Task: estimate the r²SCAN result for In₂Mg₃Li₃ (No. 160).
Answer: E_form -0.27 eV per atom

Q: What does r²SCAN give for Rh₇La₄As₆ (No. 229)?
A: The E_form is -1.03 eV per atom.